First-principles data

formula	case	method	remark	Sc 2p core-level binding energy shift relative to substitutional Sc on the Hf site in charge state -1 [eV]	Sc 2p initial-state CLS vs. Sc_Hf (q = -1) [eV]	Sc 2p XPS shift due to final-state effects (referenced to scandium substituting for hafnium in the -1 charge state) [eV]
monoclinic hafnium oxide	Sc–C defect pair (ScHf–CO), charge +3, on the O site with 3 Hf at 2.04 to 2.14 Å, atom: Sc with 6 O at 2.00 to 2.31 Å and 1 C at 2.39 Å, part of the defect	r²SCAN ΔSCF	such values missed their lab check, which had only other elements	1.15	1.14	0.01